{"compound": "cubic zinc sulfide", "system": "Zn-site As (AsZn)", "method": "HSE06 hybrid DFT", "lower limit of the stable charge states [e]": -1}
{"compound": "orthorhombic strontium bismuth tantalate", "space_group": "Cmc2₁", "system": "F at an interstitial site (Fᵢ)", "method": "r2SCAN with HSE06 band edges", "remark": "a lower state may be missing; a further charge may be stable", "lower limit of the stable charge states [e]": -1}